Calculations on Ag2In4Sn (I4mm) (+1.6% biaxial strain in the (100) plane) with DFT-PBEsol yield a calculated band-gap energy of 0.0 eV.
Calculations on orthorhombic SrPbSbI (Pmm2) (lattice fixed to that of SrPbAsI) with HSE06@PBE yield a calculated band-gap energy of 0.7 eV.